Be6BCl3F12 [R3m, rhombohedral] by DFT (r2SCAN) -> self-trapping energy EST of a hole 0.58 eV, separation between the STH level and the top of the valence band 1.68 eV
Sr2Si3O8 [P-1, triclinic] by DFT (r2SCAN) -> self-trapping energy EST of a hole 1.13 eV, separation between the STH level and the top of the valence band 2.84 eV, depth of the self-trapped hole level on O 2.84 eV